Calculations on an O atom (bonded to 3 In and 1 Zn; 3.47 Å from the defect) at interstitial H (charge +1; as a hydroxyl; nearest metals Zn at 2.5 Å, In at 2.6 Å, Ga at 2.9 Å, Zn at 2.9 Å and Zn at 3.1 Å) in amorphous InGaZnO4 (cooled at 3 K/ps) with r2SCAN meta-GGA (remark: such values missed their lab check; a learned potential made the glass; includes a lasting rearrangement of the glass) yield a ¹⁷O QCC (C_Q) of -3.10 MHz and a η (EFG) of 0.42.